DFT results

According to RPBE//r²SCAN+rVV10, the removal of one surface atom as SiCl(g) on Si(100)(2×1)-H (one H atop each dimer atom) with 0.8 Cl per nm² substituted for H (simulation cell with a 1.18 nm² cross-section parallel to the surface) (remark: not checked against measurements; an upper bound) has an E_rem, lowest value among the sites found, any ligands sourced from the surface of 5.30 eV.